Calculated properties

HSE06 run on SnNa2Cl6 (space group P-31m) finished: calculated band gap = 3.8 eV
PET-OMAD-S+D3(BJ) (machine-learned potential) run on ordered Ga0.5Al0.5S (space group P-6m2) finished: lowest optical phonon at the zone centre (negative if imaginary) = 33.34 cm⁻¹
HSE06 run on In2Ga2P3Bi (space group Cmm2) finished: calculated smallest direct gap = 0.250 eV
r2SCAN run on NbAs (space group I4_1md), biaxially strained by +2.4% in the (100) plane finished: lattice constant c = 12.07 Å, density = 7.710 g/cm³, mean distance to the nearest neighbour = 2.645 Å, shortest distance from As to its first shell of neighbours = 2.642 Å, longest distance from As to its first shell of neighbours = 2.665 Å, strain normal to the (100) plane = -2.043 %; vs experiment: unstrained NbAs (NbAs type, I41md): a = 3.452, c = 11.68 Å; unstrained NbAs (tetragonal, I41md): density = 7.93 g/cm³